the reaction MoO2Cl2* → MoO2Cl* + Cl* on Mo(110) precovered with 3.6 C2H5 per nm², 1.12 nm² cell / harmonic transition-state theory on rev-vdW-DF2 (remark: this method missed its lab check on clean surfaces' barriers; it may split as it lands; no saddle, and the path may rise further; may be too fast, as any rise to the separated fragments isn't counted) / log10 of the forward rate coefficient in s⁻¹ at 200 °C 11.2 / log10 of the forward rate coefficient in s⁻¹ at 300 °C 11.5 / log10 of the forward rate coefficient in s⁻¹ at 400 °C 11.7
COOH* → CO2* + H* on Ru(0001) / harmonic transition-state theory on RPBE//rev-vdW-DF2 / log10 of the forward rate coefficient in s⁻¹ at 200 °C 2.8 / log10 of the forward rate coefficient in s⁻¹ at 300 °C 4.5 / log10 of the forward rate coefficient in s⁻¹ at 400 °C 5.8 / log10(k_rev/s⁻¹) at 300 °C, per site at unit coverages 3.9
loss of one H atom from adsorbed CH2NH2 to the surface, forming CH2NH* and H*, on Al-terminated CuAl2(001) (θ phase) / harmonic transition-state theory on RPBE//rev-vdW-DF2 / log10 of the forward rate coefficient in s⁻¹ at 200 °C 3.8 / log10 of the forward rate coefficient in s⁻¹ at 300 °C 5.4 / log10 of the forward rate coefficient in s⁻¹ at 400 °C 6.5 / log10(k_rev/s⁻¹) at 300 °C, per site at unit coverages 0.8
the reaction SiH2N(C(CH3)(NCH3))(CH3)* → SiHN(C(CH3)(NCH3))(CH3)* + H* on Si-terminated NiSi2(111) / harmonic transition-state theory on optB88-vdW//rev-vdW-DF2 (remark: the same calculation in rev-vdW-DF2 missed its lab check on barriers) / log10 of the forward rate coefficient in s⁻¹ at 200 °C 6.3 / log10 of the forward rate coefficient in s⁻¹ at 300 °C 7.4 / log10 of the forward rate coefficient in s⁻¹ at 400 °C 8.2 / log10(k_rev/s⁻¹) at 300 °C, per site at unit coverages 7.7